[r²SCAN+SOC] Ca₅Pd₄Au in No. 123, neutral Ca_Pd defect (next to 8 Ca and 6 Pd), 40 atoms per supercell, pure elements as reference (remark: doubtful: it includes the strain energy of another functional's geometry): defect formation energy = 2.18 eV
[N12] In2B2As3Sb in Cm, neutral In-on-Sb antisite, 48-atom cell, from the pure elements (remark: doubtful: it includes the strain energy of another functional's geometry): defect formation energy = -0.22 eV
[DFT (r2SCAN)] CdHg3ZnS5 in Cm, neutral Hg-on-S antisite (site 1 of 5), 30-atom cell (remark: doubtful): net spin moment of the cell = 0.375 μB, largest spin moment on one atom = 0.044 μB
[hybrid DFT (HSE06)] Y4IrSi7 in P-6m2, middle pair (remark: doubtful: it includes the strain energy of another functional's geometry): interaction energy of the pair (negative for attraction) = 0.988 eV
[hybrid DFT (HSE06)] Cu3V2O8, (001) film, about 12 Å thick (remark: doubtful): net moment = 0.08 μB per atom
[DFT-PBEsol] LaRuIn4, (001) film, about 15 Å thick (on the ordered crystal's own axes), with Sn for the outermost In: density of states within about 0.2 eV of the Fermi level = 0.437 states/eV per atom
[r²SCAN+rVV10] Zr3TaSe7Te in Cm, sheet, 2 layers: density of states within about 0.2 eV of the Fermi level = 0.323 states/eV per atom
[hybrid DFT (HSE06)] Ti₃MoGa₂ in No. 123, (110)-oriented surface, 11.3 Å thick film: calculated band gap = 0.00 eV